Simulation summary

Mo(C6H6)2* → Mo(cyclo[CCHCHCHCHCH])(C6H6)* + H* on Mo(321) with 6.6 CO per nm² already adsorbed, 1.67 nm² cell by r2SCAN+rVV10//rev-vdW-DF2 (remark: the same calculation in rev-vdW-DF2 missed its lab check on clean surfaces' barriers) → E_a,app (from the gas-phase reactant) -2.99 eV
reaction Ru(dmpd)2* → Ru(CH3C(CH)CHC(CH2)CH3)(dmpd)* + H* on Ru(0001) precovered with 10.1 H per nm², 1.59 nm² cell, dmpd: 2,4-dimethylpentadienyl by RPBE//rev-vdW-DF2 (remark: the search may have missed a lower arrangement of the layer; any barrier to entering the layer is left out) → E_a,app (from the gas-phase reactant) 1.71 eV
step CH3CH2I* → CH2CH2I* + H* on hfac-precovered Ir(111) (1.9 hfac/nm²), 1.61 nm² cell, hfac: hexafluoroacetylacetonate by RPBE//rev-vdW-DF2 (remark: any barrier to entering the layer is left out) → E_a,app (from the gas-phase reactant) 1.27 eV